orthorhombic Zr3Pt (space group Cmcm, orthorhombic) was studied in DFT-HSE06, where its volume equals 21 A^3/atom.